Simulation summary

r2SCAN on r2SCAN+rVV10 geometries predicts that a surface Ti atom (bonded to 6 Si, and to C of the adsorbate; 0.1 Å above the adsorbate-free surface's top heavy atom) beside reacted Mo(CO)6 (split into C6MoO5 (on Si and Ti) and O (on Si and Ti)) on clean C54-TiSi2(001) slab (adsorption density 0.64 nm⁻²) (remark: the thin slab distorts; the surface is metastable, as it has a lower form; other products may be lower) has a ground-state Bader charge of Ti of 1.34 e and a net Bader charge of the core-ionized titanium atom, core-hole charge included of 0.94 e.
DFT-r2SCAN predicts that an interstitial Ti atom in porous organosilicate glass (SiCOH) with two methyls per three Si atoms (charge q = 0, average of all cells) (remark: the glass is a bond-switching model) has a Bader charge of Ti at the start of migration of 1.73 e, an initial-state total magnetic moment for migration of 1.3 μ_B, a nearest-neighbour distance of Ti in the initial state of migration of 1.88 Å and a distortion energy of the amorphous matrix in the initial state of migration of 10.42 eV.
DFT-r2SCAN gives an additional titanium atom in the amorphous AlN matrix (q = +4, ensemble mean over amorphous models, lowest-energy site in each) (remark: a learned potential made the glass) a QB(Ti) of 2.03 e and a net spin magnetization of 0.0 μ_B.
r2SCAN on r2SCAN+rVV10 geometries gives a Ti atom (in C6H15O3Ti; bonded to 3 O, and to 3 O of the surface) of the adsorbed product of the step O-Ti(OiPr)3* + H2O → O-Ti(OH)(OiPr)2* + iPrOH (earlier: Ti(OiPr)4 binds at O-H and loses OiPr as iPrOH) on OH-terminated amorphous Ta2O5 (4.7 OH nm⁻²) (adsorption density 0.79 nm⁻²) (remark: one small patch, and a learned potential made the glass; the surface is metastable, as it has a lower form; the product may have lower forms) a ground-state Bader charge of Ti of 2.29 e, a net Bader charge of the core-ionized titanium atom, core-hole charge included of 2.08 e and a change in adsorbate Bader electron population from the ground state to the core-hole state (overestimates electron transfer) of 0.37.
r2SCAN on r2SCAN+rVV10 geometries gives a Ti atom (in ClTi; bonded to Cl, and to 4 W of the surface) of the adsorbed product of the step TiCl2* → TiCl* + Cl* (earlier: TiCl4 dissociates at its bond to Cl, then the fragment gives Cl to the face) on bare W(110) surface (adsorption density 0.88 nm⁻²) (remark: the product may have lower forms) a ground-state Bader charge of Ti of 1.07 e, a net Bader charge of the core-ionized titanium atom, core-hole charge included of 0.71 e and a change in adsorbate Bader electron population from the ground state to the core-hole state (overestimates electron transfer) of 1.31.
r2SCAN on r2SCAN+rVV10 geometries predicts that a surface Ti atom (bonded to 4 O, and to 2 F of the adsorbate; 0.8 Å below the adsorbate-free surface's top heavy atom) beside reacted NF3 (split into NO (with O from the slab, with no bond to the surface) and 3 × F (on Ti)) on pristine (101) facet of anatase TiO2 (adsorption density 0.86 nm⁻²) (remark: other products may be lower) has a ground-state Bader charge of Ti of 2.35 e and a net Bader charge of the core-ionized titanium atom, core-hole charge included of 2.15 e.
r2SCAN on r2SCAN+rVV10 geometries gives a surface Ti atom (bonded to 9 Ti, and to O of the adsorbate; level with the adsorbate-free surface's top heavy atom) beside reacted iPrOH (split into C3H7O (on Ti) and H (on Ti)) on bare Ti(0001) surface (adsorption density 0.84 nm⁻²) (remark: other products may be lower) a ground-state Bader charge of Ti of 0.12 e and a net Bader charge of the core-ionized titanium atom, core-hole charge included of -0.54 e.
r2SCAN on r2SCAN+rVV10 geometries predicts that a surface Ti atom (bonded to 5 N, and to N of the adsorbate; level with the adsorbate-free surface's top heavy atom; one of 4 alike) beside the adsorbed product of the step Sn(NMe2)4 → Sn(NMe2)3* + NMe2* on bare, unpassivated (100) TiN (adsorption density 0.86 nm⁻²) (remark: the product may have lower forms) has a ground-state Bader charge of Ti of 1.91 e, a net Bader charge of the core-ionized titanium atom, core-hole charge included of 1.53 e and a range of initial-state Ti 2p3/2 core-level shifts among like atoms (max − min) of 0.20 eV.
DFT-r2SCAN predicts that an additional titanium atom in the amorphous Cu50Zr50 matrix (relaxation started from the biggest holes in the network, averaged over sites) (remark: a learned potential made the glass) has a Bader partial charge of titanium at the transition state of the lowest-activation-energy hop of 0.55 e, a Bader volume of Ti at the saddle point of the lowest-barrier hop of 14.9 Å³, a Ti magmom at the transition state of the easiest hop of 0.4 μ_B and a nearest-neighbor distance of Ti at the saddle point of the lowest-barrier hop of 2.43 Å.
DFT-r2SCAN gives Ti diffusion by exchange with a vacancy in Al3Ni2 in P-3m1 (on the Ni sublattice, in a pair with one Ni vacancy) a Bader charge of Ti in the lowest-energy configuration of 1.06 e, a μ(Ti) in the lowest-energy state of 0 μ_B, a relaxation volume Ω_rel of the lowest-energy state of 4.9 Å³, a minimum Ti-Al distance in the ground state of 2.58 Å and a minimum Ti-Ni distance in the ground state of 2.78 Å.
r2SCAN on r2SCAN+rVV10 geometries gives a Ti atom (bonded to 4 Cl, and to O of the surface) of intact adsorbed TiCl4 on pristine (-111) facet of m-ZrO2 (adsorption density 0.75 nm⁻²) (remark: less sure, as electrons probably drifted into a level that the hole pulls down) a net Bader charge of the core-ionized titanium atom, core-hole charge included of 1.83 e and a change in adsorbate Bader electron population from the ground state to the core-hole state (overestimates electron transfer) of 0.53.